PBEsol ΔSCF on r2SCAN+rVV10 geometries run on aminated m-HfO2(001) with 3.8 bridging NH2/nm² and 3.8 bridging OH/nm², Hf atom (in C6H18HfN3; bonded to 3 N, and to N and 2 O of the surface) of the adsorbed product of the step N-H* + Hf(NMe2)4 → N-Hf(NMe2)3* + HNMe2, θ = 0.95 nm⁻² (remark: its lab check passed, but had no case like this; the surface is metastable, as it has a lower form; its calibration, in a metal, may not carry over; the product may have lower forms; less sure for a transition metal in a compound) finished: Hf 4f7/2 core ionization energy (relative to the vacuum level of the surface with no adsorbate, calibrated using one experimental peak) = 19.52 eV
HSE06 ΔSCF on r2SCAN+rVV10 geometries run on dried non-crystalline SiO2 with strained, surface-exposed Si and free OH at an areal density of 1.4 nm⁻², Hf atom (in C3H9HfO3; bonded to 3 O, and to 3 O of the surface) of reacted Hf(OMe)4 (split into C3H9HfO3 (on O and Si) and CH3O (on Si)), θ = 0.69 nm⁻² (remark: its lab check passed, but had no case like this; one small patch, and a learned potential made the glass; the surface is metastable, as it has a lower form; its calibration, in a metal, may not carry over; other products may be lower; less sure for a transition metal in a compound) finished: Hf 4f7/2 core ionization energy (relative to the vacuum level of the surface with no adsorbate, calibrated using one experimental peak) = 21.84 eV